InGa2P3 in I-4m2 (at 4 GPa) was studied in PET-MAD-S 1.6 (machine-learned potential) (remark: without LO-TO splitting), where its maximum zone-center phonon frequency (no LO-TO splitting) equals 382 cm-1.
MnFeSe2 (manganese iron selenide) in P-4m2, #115 (lattice fixed to that of MnFeS2) was studied in rVV10 (remark: doubtful; without LO-TO splitting), where its maximum zone-center phonon frequency (no LO-TO splitting) equals 307 cm-1.
MnAg2SnTe4 (manganese silver tin telluride) in I-42m, #121 was studied in DFT (r2SCAN) (remark: without LO-TO splitting), where its maximum zone-center phonon frequency (no LO-TO splitting) equals 190 cm-1.
Within DFT (PBEsol), GaB4N3P2 in Cm, #8 (remark: without LO-TO splitting) is found to have a maximum zone-center phonon frequency (no LO-TO splitting) of 1225 cm-1.
NaLiSc2Te4 (sodium lithium scandium telluride) in I-4, #82 was studied in r²SCAN+D3(BJ) (remark: without LO-TO splitting), where its maximum zone-center phonon frequency (no LO-TO splitting) equals 271 cm-1.
Within DFT-LDA, TiSn2O6 in P-31m (on the lattice of ZrSn2O6) (remark: without LO-TO splitting) is found to have a maximum zone-center phonon frequency (no LO-TO splitting) of 636 cm-1.
HgPbS2 (mercury lead sulfide) in P-4m2, #115 (at 1 GPa) was studied in DFT-LDA (remark: without LO-TO splitting), where its maximum zone-center phonon frequency (no LO-TO splitting) equals 265 cm-1.
ordered HgSe0.25Te0.75 in P-4m2, #115 was studied in DFT (r2SCAN) (remark: without LO-TO splitting), where its maximum zone-center phonon frequency (no LO-TO splitting) equals 147 cm-1.